LDA run on KN3 (R-3m) finished: heat of formation = -0.5 eV per atom [experiment: KN3 (I4/mcm): formation enthalpy = -0.33 kcal/mol, or -0.00358 eV/atom]
r2SCAN run on C4HfTaV2 (Pmm2) finished: heat of formation = -0.7 eV per atom
PET-OMat-S (machine-learned potential) run on Ni2Ga2Pb (P-3m1) finished: heat of formation = -0.1 eV per atom
PBEsol run on ScInAlN3 (P3m1) finished: heat of formation = -1.0 eV per atom
SOGGA run on NSr (C2/m) finished: heat of formation = -0.6 eV per atom
PBEsol run on Si8TiVW2 (P4/mmm) finished: heat of formation = -0.5 eV per atom
SevenNet-0 (machine-learned potential) run on CdMg6S7 (R3m) finished: heat of formation = -1.3 eV per atom
HSE06 run on AlBaPtSn2 (Imm2) finished: heat of formation = -0.8 eV per atom
PET-OMAD-S (machine-learned potential) run on CuAlS2 (P42/m) finished: heat of formation = -0.7 eV per atom
r2SCAN run on Ba5Sb2P2 (Cc) finished: heat of formation = -1.3 eV per atom
HSE06 run on AlGa2Sb5Y2 (R3m) finished: heat of formation = -0.4 eV per atom
r2SCAN run on As2BePb2Sb2Zn (P1) finished: heat of formation = 0.0 eV per atom
LDA run on Cu2Si (P-62m) finished: heat of formation = 0.0 eV per atom
HSE06 run on B4NbTa2 (Immm) finished: heat of formation = -0.9 eV per atom
PBEsol run on As2BaHfO8 (P-3) finished: heat of formation = -2.3 eV per atom
r2SCAN+D4 run on Zn2AlBiO6 (R3) (remark: doubtful: it includes the strain energy of another functional's geometry) finished: heat of formation = -1.8 eV per atom
PBEsol run on Al4AsGaN4 (Imm2) finished: heat of formation = -0.9 eV per atom
RPA@r2SCAN run on BiSeCl (P3m1) finished: heat of formation = -0.7 eV per atom
rSCAN run on CsF6Fe (R-3m) (remark: doubtful: it includes the strain energy of another functional's geometry) finished: heat of formation = -2.3 eV per atom
RPA@r2SCAN run on SeSn2 (P6_3/mmc) finished: heat of formation = -0.1 eV per atom
PBEsol run on GeHfO3 (R3m) finished: heat of formation = -2.5 eV per atom
PBEsol run on Al2GaN2P (Cm) finished: heat of formation = -0.8 eV per atom
SG4 run on A15 PtTa3 finished: heat of formation = -0.4 eV per atom
PBEsol run on HfSnZr (I4mm) finished: heat of formation = -0.4 eV per atom